DFT results

| compound | symmetry | method | site magnetic moment (max.) [μ_B] | magnetization [T] | magnitude of the spin polarization at the Fermi level [%] | energetic preference for ferromagnetism over the lowest-lying alternative ordering [meV per magnetic atom] |
|---|---|---|---|---|---|---|
| La$_{2}$FeRhTe$_{6}$ (lanthanum iron rhodium telluride) | No. 12 | r²SCAN+rVV10 | 3.26 | 0.00 | 0.00 | -90 |